Simulation summary

With HSE06 + one-dimensional multiphonon theory, we obtain for Hf on In's site next to interstitial F in InGaZnO4 (space group P2/m) (with its cations ordered, on the In site with 6 O neighbours at a mean 2.19 Å, net spin 1 μB at charge +1 and 0 μB at charge 0, in a metastable form at charge +1) (remark: from an extrapolated curve; such values missed their lab check badly, and real capture can be far faster) a direct nonradiative multiphonon hole capture cross section at T = 300 K, initial charge state 0 of 2.5e-16 cm², a direct nonradiative multiphonon hole capture cross section at T = 150 K, initial charge state 0 of 6.1e-17 cm², a direct nonradiative multiphonon hole capture cross section at T = 450 K, initial charge state 0 of 4.6e-16 cm², a direct multiphonon rate coefficient for hole capture at T = 300 K into the defect with initial charge q = 0 of 2e-09 cm³/s and an activation energy of the hole capture cross section near 300 K for charge state 0 of 0.05 eV. With HISS + one-dimensional multiphonon theory with HSE06 coupling, we obtain for an O–Zr defect pair (O<sub>i</sub>–Zr<sub>Si</sub>) in quartz (silica) (space group P3<sub>2</sub>21) (μ<sub>tot</sub>(q = 0) = 0 μB, μ<sub>tot</sub>(q = -1) = 1 μB) (remark: a lower electronic state was found; the carrier changes its orbital on the way; one vibration describes it poorly; other routes probably dominate; such values missed their lab check badly, and real capture can be far faster) a direct nonradiative multiphonon hole capture cross section at T = 300 K, initial charge state -1 of 4.3e-16 cm². Calculations on a S–Ga defect pair (S<sub>Ge</sub>–Ga<sub>Ge</sub>) in diamond-cubic germanium (space group Fd-3m) (μ<sub>tot</sub>(q = 0) = 1 μB, μ<sub>tot</sub>(q = -1) = 0 μB) with HISS + one-dimensional multiphonon theory with HSE06 coupling (remark: it has rearranged away from the named sites; one vibration describes it poorly; such values missed their lab check badly, and real capture can be far faster) yield an electron capture cross section by direct multiphonon emission at 300 K for the defect in charge state 0 of 5.9e-15 cm². Calculations on a Mg–C defect pair (Mg<sub>Si</sub>–C<sub>Si</sub>) in 4H-silicon carbide (space group P6<sub>3</sub>mc) (both on k sites of Si, spin moment 1 μB in charge state -1 and 0 μB in charge state -2) with HSE06 + one-dimensional multiphonon theory (remark: from an extrapolated curve; other routes probably dominate; such values missed their lab check badly, and real capture can be far faster) yield a direct nonradiative multiphonon hole capture cross section at T = 300 K, initial charge state -2 of 1.3e-17 cm², a direct nonradiative multiphonon hole capture cross section at T = 150 K, initial charge state -2 of 1.8e-17 cm², a direct nonradiative multiphonon hole capture cross section at T = 450 K, initial charge state -2 of 1.7e-17 cm², a direct multiphonon rate coefficient for hole capture at T = 300 K into the defect with initial charge q = -2 of 1.2e-10 cm³/s and an activation energy of the hole capture cross section near 300 K for charge state -2 of 0.00 eV. Calculations on Si on Hf's site next to a vacancy of O in HfZrO4 (space group Pc) (on the O site with 2 Hf + 1 Zr neighbours at a mean 2.11 Å, net spin 1 μB at charge +1 and 0 μB at charge 0, in a metastable form at charge +1) with HSE06 + one-dimensional multiphonon theory (remark: it has rearranged away from the named sites; one charge is never the lowest (negative U); other routes probably dominate; depends on where the coupling is taken; such values missed their lab check badly, and real capture can be far faster) yield an electron capture cross section by direct multiphonon emission at 300 K for the defect in charge state +1 of 1.9e-17 cm², an electron capture cross section by direct multiphonon emission at 150 K for the defect in charge state +1 of 3.6e-18 cm², an electron capture cross section by direct multiphonon emission at 450 K for the defect in charge state +1 of 8.8e-17 cm², a direct multiphonon electron capture coefficient at 300 K for the defect in charge state +1 of 1.6e-10 cm³/s and a thermal activation energy of σ<sub>n</sub> near 300 K, electron capture at q = +1 of 0.09 eV. With r2SCAN + one-dimensional multiphonon theory with HSE06 coupling, we obtain for a H–vacancy defect pair (H<sub>i</sub>–Vac<sub>Ga</sub>) in beta-gallium oxide (space group C2/m) (at the Ga site with 4 O neighbors (average distance 1.84 Å), spin moment 1 μB in the -1 charge state and 0 μB in the -2 charge state, with the -2 charge state in a metastable structure) (remark: such values missed their lab check badly, and real capture can be far faster) an electron capture cross section by direct multiphonon emission at 300 K for the defect in charge state -1 of 4.9e-18 cm². Calculations on Ge on Al's site in alpha-Al2O3 (space group R-3c) (net spin 1 μB at charge 0 and 0 μB at charge -1) with HISS + one-dimensional multiphonon theory with HSE06 coupling (remark: one charge is never the lowest (negative U); such values missed their lab check badly, and real capture can be far faster) yield an electron capture cross section by direct multiphonon emission at 300 K for the defect in charge state 0 of 5.1e-17 cm². With r2SCAN + one-dimensional multiphonon theory with HSE06 coupling, we obtain for a F–Fe defect pair (F<sub>i</sub>–Fe<sub>Ga</sub>) in wurtzite gallium nitride (total spin moment of 3 μB in the +1 charge state and 4 μB in the 0 charge state, with a metastable structure in the +1 charge state) (remark: the same atoms are lower as another defect; the pair isn't bound at some charges; one charge would lose its carrier to a band; such values missed their lab check badly, and real capture can be far faster) a direct nonradiative multiphonon hole capture cross section at T = 300 K, initial charge state 0 of 7.4e-16 cm². Calculations on Na on Zn's site next to a vacancy of O in wurtzite ZnO (space group P63mc) (net spin 1 μB at charge 0 and 0 μB at charge -1) with HISS + one-dimensional multiphonon theory with HSE06 coupling (remark: one charge is never the lowest (negative U); near or past the s-wave limit, so it only shows fast capture; such values missed their lab check badly, and real capture can be far faster) yield an electron capture cross section by direct multiphonon emission at 300 K for the defect in charge state 0 of 1e-13 cm². With HISS + one-dimensional multiphonon theory with HSE06 coupling, we obtain for a Ga-on-P antisite in zinc-blende gallium phosphide (μ<sub>tot</sub>(q = +1) = 3 μB, μ<sub>tot</sub>(q = 0) = 2 μB) (remark: the spin is unsure; such values missed their lab check badly, and real capture can be far faster) a direct nonradiative multiphonon hole capture cross section at T = 300 K, initial charge state 0 of 2.2e-15 cm². With r2SCAN + one-dimensional multiphonon theory with HSE06 coupling, we obtain for a Cu-on-Zr substitution in baddeleyite (zirconia) (μ<sub>tot</sub>(q = 0) = 1 μB, μ<sub>tot</sub>(q = -1) = 0 μB) (remark: the spin is unsure; the host also self-traps holes; from an extrapolated curve; such values missed their lab check badly, and real capture can be far faster) a direct nonradiative multiphonon hole capture cross section at T = 300 K, initial charge state -1 of 1.7e-15 cm². With HISS + one-dimensional multiphonon theory with HSE06 coupling, we obtain for a Ge-on-Si substitution in sinoite (disilicon dinitride oxide) (μ<sub>tot</sub>(q = 0) = 0 μB, μ<sub>tot</sub>(q = -1) = 1 μB) (remark: one charge is never the lowest (negative U); from an extrapolated curve; such values missed their lab check badly, and real capture can be far faster) an electron capture cross section by direct multiphonon emission at 300 K for the defect in charge state 0 of 9.2e-19 cm². With HSE06 + one-dimensional multiphonon theory, we obtain for a Pt–In defect pair (Pt<sub>Si</sub>–In<sub>Si</sub>) in diamond cubic silicon (space group Fd-3m) (μ<sub>tot</sub>(q = +1) = 0 μB, μ<sub>tot</sub>(q = 0) = 1 μB) (remark: the carrier changes its orbital on the way; from an extrapolated curve; other routes probably dominate; such values missed their lab check badly, and real capture can be far faster) an electron capture cross section by direct multiphonon emission at 300 K for the defect in charge state +1 of 1.2e-23 cm², an electron capture cross section by direct multiphonon emission at 450 K for the defect in charge state +1 of 3.6e-21 cm², a direct multiphonon electron capture coefficient at 300 K for the defect in charge state +1 of 2.5e-16 cm³/s and a thermal activation energy of σ<sub>n</sub> near 300 K, electron capture at q = +1 of 0.40 eV. With HISS + one-dimensional multiphonon theory with HSE06 coupling, we obtain for interstitial Ni in m-hafnium oxide (μ<sub>tot</sub>(q = 0) = 0 μB, μ<sub>tot</sub>(q = -1) = 1 μB) (remark: a lower electronic state was found; one charge is never the lowest (negative U); such values missed their lab check badly, and real capture can be far faster) an electron capture cross section by direct multiphonon emission at 300 K for the defect in charge state 0 of 1.4e-15 cm². With HSE06 + one-dimensional multiphonon theory, we obtain for an Ag-on-In substitution in bixbyite indium oxide (space group Ia-3) (at the In site with 6 O neighbors (average distance 2.18 Å), spin moment 1 μB in the +1 charge state and 0 μB in the 0 charge state, with the 0 charge state in a metastable structure) (remark: a lower electronic state was found; other routes probably dominate; such values missed their lab check badly, and real capture can be far faster) an electron capture cross section by direct multiphonon emission at 300 K for the defect in charge state +1 of 3.2e-16 cm², an electron capture cross section by direct multiphonon emission at 150 K for the defect in charge state +1 of 3.1e-16 cm², an electron capture cross section by direct multiphonon emission at 450 K for the defect in charge state +1 of 3.6e-16 cm², a direct multiphonon electron capture coefficient at 300 K for the defect in charge state +1 of 7.9e-09 cm³/s and a thermal activation energy of σ<sub>n</sub> near 300 K, electron capture at q = +1 of 0.01 eV. Calculations on an Au-on-Ti substitution in rutile titanium dioxide (total magnetization 1 μB (charge 0) and 0 μB (charge -1), defect in a metastable atomic configuration at charges 0 and -1) with r2SCAN + one-dimensional multiphonon theory with HSE06 coupling (remark: one charge is never the lowest (negative U); depends on the cell's size; a lower state was found; such values missed their lab check badly, and real capture can be far faster) yield an electron capture cross section by direct multiphonon emission at 300 K for the defect in charge state 0 of 3.8e-17 cm².